Computed values

bare Ir(111) substrate, ordered monolayer of the thiol C11H24S (R-SH → RS* + ½ H2, R = undecyl), coverage 4.49 molecules nm⁻², 2 per surface cell; BEEF-vdW on rev-vdW-DF2 geometries (remark: this kind of calculation missed its lab check; such changes were mostly too negative); change in work function on coating: -1.93 eV
luzonite-type AlGa3As4, Ru_Ga, ordered alloy, at the chemical-potential limit that minimizes the defect formation energy, μ_Ru = -0.6 eV and μ_Ga = -0.53 eV referenced to the elements; r²SCAN with HSE06 band edges (remark: the defect may not keep this charge in a larger cell; not checked against measurements); formation energy with Fermi level at valence band top (charge -3): 7.68 eV
V_Si near the nitrided SiO2/4H-SiC interface on the polar faces, 6.4 Å into the 4H-SiC from interface 2, the C face, (000-1), of 4H-SiC against nitrided SiO2, at a site bonded to 4 C; HISS (remark: one site in one model; a metastable level in HSE06; the defect moves or rebonds away from this site; the same calculation in HSE06 missed its lab check); transition level above valence band of 4H-SiC (+1/-1): 2.12 eV
otherwise clean GaAs(111)A-2x2, reaction C2H5* → C2H5(g) (desorption of a radical) at a surface Ga atom, adjacent to a bare arsenic site, in-plane cell area 1.66 nm²; rev-vdW-DF2//r²SCAN+rVV10 (remark: not checked against measurements); desorption energy: 1.51 eV
amorphous In-Ga-Zn oxide (In:Ga:Zn = 3:2:1), O atom (neighbours Zn at 1.90 Å (which has 4 O), Zn at 1.99 Å (4 O), In at 2.14 Å (6 O), In at 2.42 Å (6 O)), defect-free, quenched sample 7, 1 eV broadening, energy scale calibrated to ZnO's measured peak; r²SCAN with a full core hole (remark: not checked against measurements; a learned potential made the glass); peak cross-section of the O K-edge absorption (1st of 3 peaks): 1.05 Mb; peak cross-section of the O K-edge absorption (2nd of 3 peaks): 0.68 Mb; peak cross-section of the O K-edge absorption (3rd of 3 peaks): 0.60 Mb
ZrO2 in P42/nmc, (101) surface, tetragonal structure, 17.8 Å slab, relaxed in the 1×1 cell, cut between atomic planes 1.17 Å apart, with O outermost on both sides, for the outermost O atom; r2SCAN; outward displacement from the bulk site: -0.08 Å; lateral displacement from the bulk site: 0.12 Å; Bader charge: -1.34 e; shortest O-Zr distance: 2.043 Å
Ni(Me-amd) adsorbed on Si-terminated NiSi2(111) precovered with 5.2 Cl per nm², 1.15 nm² cell, Me-amd: N,N'-dimethylacetamidinate; rev-vdW-DF2 (remark: this method missed its lab check on clean surfaces); formation energy (against Ni(s), CH4(g), NH3(g) and H2(g)): 2.20 eV; change in adsorption energy from the clean surface (positive if weaker): -0.16 eV
dissociation of adsorbed SiCl2CH3 to adsorbed CH3 and SiCl2 on Si-terminated HfSi(210) (lattice constants b < c < a); optB88-vdW//rev-vdW-DF2 (remark: not checked against measurements); reaction energy (each species adsorbed separately): 0.94 eV
Si-Si bond oxidation of SiH3-SiH3 (silicon cluster model) by H2SO5 in aqueous solution, 1 mol dm⁻³ preassociated etchant, 3 further water molecules treated explicitly, oxidation in one elementary step; r²SCAN-D4/SMD//B3LYP-D4 (remark: this method missed its lab check; another saddle is lower in this method); log10 of the Eyring rate per bond in s⁻¹ (25 °C, 1 mol/L of preassociated etchant): -3.0
a-InGaZnO (In:Ga:Zn = 5:1:3), O atom (bonded to 3 In and 1 Zn at 2.07 to 2.26 Å), defect-free, melt-quenched sample 6; r²SCAN with semicore states (remark: such values missed their lab check; a learned potential made the glass); quadrupole coupling C_Q of ¹⁷O: 2.30 MHz
TiSi2 in Fddd, no. 70, freestanding 1.07-nm-thick (001)-oriented thin film, a < b < c setting, 5 atomic layers thick, ordered Cl adlayer on the top surface at 5.1 atoms/nm², T = 300 K, transport along [100]; PBEsol on rescaled r²SCAN geometries (remark: not checked against measurements); ballistic conductance per width: 5.27 G₀/nm; ballistic conductance per cross-sectional area: 0.385 ×10¹⁵ S/m²; ratio to the bulk's ballistic conductance per area: 0.572; ratio to the bulk's conductivity (at the same constant relaxation time): 0.379
amorphous InGaO_x (In/Ga = 1/1), O atom (bonded to 3 In and 1 Ga; 3.17 Å from the defect) at an O vacancy holding one H (charge +1; as H on metal; the missing O was bonded to 2 In and 2 Ga; nearest metals Ga at 1.6 Å, In at 2.2 Å, In at 2.3 Å, Ga at 2.6 Å and Ga at 3.6 Å); r2SCAN (remark: such values missed their lab check; a learned potential made the glass); quadrupole coupling C_Q of ¹⁷O: 1.88 MHz; field-gradient asymmetry η: 0.86
A-type La2O3, Ge_La–Ge_La center, -2 charge state, on the oxygen site with 4 lanthanum neighbors between 2.37 and 2.45 Å; r2SCAN; Bader charge of O (one atom 4.6 Å from the defect's centre): -1.37 e; Bader charge of O (one atom 4.9 Å from the defect's centre): -1.41 e; Bader charge of La (one atom 4.9 Å from the defect's centre): 2.08 e; Bader charge of O (one atom 5.2 Å from the defect's centre): -1.41 e; Bader charge of La (one atom 5.9 Å from the defect's centre): 2.09 e; Bader charge of O (one atom 6.2 Å from the defect's centre): -1.42 e
Al–O cleavage reaction Al(OH)2(H2O)–OSi(OH)3 + H2O2 in water (aluminum silicate cluster model, O–O bond unbroken), plus 3 explicit H2O, etchant conc. 1 M, route beginning with attachment of the incoming group to the metal; ωB97M-V/SMD//B3LYP-D4 (remark: this method missed its lab check; the metal has fewer neighbors than in many solids, so may react far more easily than its film; the metal may hold too few waters; ωB97M-V's barriers on metals are below measured ones; forms with a further bridge, which can be much lower, were left out); gas-phase electronic part of the Gibbs energy barrier at 25 °C: 77.3 kJ/mol; continuum solvation part of the Gibbs energy barrier at 25 °C: -24.9 kJ/mol; zero-point part of the Gibbs energy barrier at 25 °C: -3.9 kJ/mol; thermal enthalpy part of the Gibbs energy barrier at 25 °C: 0.2 kJ/mol; entropic (-TΔS) part of the Gibbs energy barrier at 25 °C: -0.9 kJ/mol
gaseous RhH(CO)3, name: tricarbonylhydridorhodium; binary-encounter-Bethe (BEB) theory on G0W0 levels//ωB97X-D3(BJ) (remark: not checked against measurements); electron-impact ionization rate coefficient (Maxwellian electrons, kT = 2 eV): 5.4e-16 m³/s; electron-impact ionization rate coefficient (Maxwellian electrons, kT = 3 eV): 3.6e-15 m³/s; electron-impact ionization rate coefficient (Maxwellian electrons, kT = 5 eV): 2.1e-14 m³/s; electron-impact ionization rate coefficient (Maxwellian electrons, kT = 10 eV): 1e-13 m³/s
a-InGaZnO (In:Ga:Zn = 2:3:1), O atom (bonded to 1 In, 1 Ga and 1 Zn; 2.93 Å from the defect) at interstitial H (charge -1; as a hydroxyl; nearest metals Ga at 2.3 Å, Ga at 2.4 Å, In at 2.7 Å, In at 2.8 Å and In at 3.0 Å); LAK on r²SCAN geometries (remark: such values missed their lab check; a learned potential made the glass; metals trap two of the electrons, and in HSE06 such forms are almost never as stable as charge +1; includes a lasting rearrangement of the glass); quadrupole coupling C_Q of ¹⁷O: 4.59 MHz